DFT results

| Compound | Space group | Case | Method | Remark | Result |
|---|---|---|---|---|---|
| AlN | P63mc | cleavage fracture on a (10-10) plane decorated with Y_Al substitutional defects, wurtzite phase, Y areal density 1.62 nm⁻², i.e. 1 per 4 in-plane primitive cells, no net charge, cleavage between atomic layers separated by 1.79 Å, mixed Al/N termination on each side | PBEsol on rescaled r²SCAN geometries | not checked against measurements; may depend on the slab's thickness | change in the relaxed work of separation per Y atom (its segregation energy from the crystal to the new surface, negative if it embrittles) -2.11 eV; relative change in the relaxed work of separation (from the pure crystal's) -11.6 %; relaxed work of separation (both faces together) 4.14 J/m² |
| Al | Fm-3m | cleavage fracture on a (111) plane decorated with Y_Al substitutional defects, 1 Y per 4 primitive in-plane unit cells (planar density 3.63 × 10¹⁴ cm⁻²), electrically neutral cell, fracture plane between layers initially 2.30 Å apart | DFT (r2SCAN) | this method missed its lab check | change in the relaxed work of separation per Y atom (its segregation energy from the crystal to the new surface, negative if it embrittles) -0.48 eV; relative change in the relaxed work of separation (from the pure crystal's) -14.9 % |
| Cu | Fm-3m | cleavage fracture on a (111) plane decorated with Y_Cu substitutional defects, 1 Y per 4 primitive in-plane unit cells (planar density 4.52 × 10¹⁴ cm⁻²), electrically neutral cell, fracture plane between layers initially 2.06 Å apart | PBEsol on rescaled r²SCAN geometries | the same calculation in r2SCAN missed its lab check | change in the relaxed work of separation per Y atom (its segregation energy from the crystal to the new surface, negative if it embrittles) -2.07 eV; relative change in the relaxed work of separation (from the pure crystal's) -45.8 % |